Calculated properties

Calculations on a Zn atom (bonded to 4 O; 3.48 Å from the defect) at an O vacancy holding one H (charge -1; as H on metal; the missing O was bonded to 1 In and 3 Zn; nearest metals Zn at 1.7 Å, Zn at 1.9 Å, Zn at 2.6 Å, In at 3.1 Å and Ga at 3.3 Å) in InGaZnO4 with an amorphous structure with DFT (r2SCAN) (remark: such values missed their lab check; a learned potential made the glass; metals trap two of the electrons, and in HSE06 such forms are almost never as stable as charge +1) yield a C_Q (e²qQ/h) of ⁶⁷Zn of 19.9 MHz and a quadrupolar asymmetry parameter ηQ of 0.26.
With LAK on r2SCAN geometries, we obtain for a Zn atom (bonded to 4 O at 1.94 to 2.10 Å) in amorphous indium zinc oxide with an atomic In:Zn ratio of 1:5 (defect-free, melt-quenched sample 2) (remark: such values missed their lab check; a learned potential made the glass; the sign means little, as η is near 1) a C_Q (e²qQ/h) of ⁶⁷Zn of -14.6 MHz.
With DFT (r2SCAN), we obtain for a Zn atom (bonded to 3 O and 1 H; to 5 O without the defect; 1.74 Å from the defect) at an O vacancy holding one H (charge -1; as H on metal; the missing O was bonded to 1 In and 3 Zn; nearest metals Zn at 1.5 Å, Zn at 2.0 Å, Zn at 2.1 Å, In at 2.1 Å and In at 3.5 Å) in amorphous indium zinc oxide with an atomic In:Zn ratio of 1:3 (remark: such values missed their lab check; a learned potential made the glass; it may ionize in a larger cell; metals trap two of the electrons, and in HSE06 such forms are almost never as stable as charge +1) a C_Q (e²qQ/h) of ⁶⁷Zn of -15.5 MHz and a quadrupolar asymmetry parameter ηQ of 0.88.
With LAK on r2SCAN geometries, we obtain for a Zn atom (bonded to 4 O at 1.93 to 2.25 Å) in amorphous In-Ga-Zn oxide (In:Ga:Zn = 5:1:6) (defect-free, quenched sample 2) (remark: such values missed their lab check; a learned potential made the glass) a C_Q (e²qQ/h) of ⁶⁷Zn of 26.7 MHz.
Calculations on a Zn atom (bonded to 4 O; 2.99 Å from the defect) at interstitial H (charge +1; as a hydroxyl; nearest metals Zn at 2.3 Å, In at 2.3 Å, Zn at 2.4 Å, Ga at 2.7 Å and Zn at 3.0 Å) in amorphous In-Ga-Zn-O (In:Ga:Zn = 2:1:3) with HSE06 on r2SCAN geometries (remark: such values missed their lab check; a learned potential made the glass) yield a C_Q (e²qQ/h) of ⁶⁷Zn of 17.9 MHz.
With LAK on r2SCAN geometries, we obtain for a Zn atom (bonded to 4 O; 3.44 Å from the defect) at an O vacancy (charge +2; the missing O was bonded to 1 In, 1 Ga and 1 Zn; nearest metals Zn at 2.1 Å, Ga at 2.7 Å, In at 2.9 Å, Zn at 3.4 Å and Ga at 3.5 Å) in amorphous In-Ga-Zn-O (In:Ga:Zn = 1:2:1) (remark: such values missed their lab check; a learned potential made the glass; includes a lasting rearrangement of the glass) a C_Q (e²qQ/h) of ⁶⁷Zn of 17.6 MHz.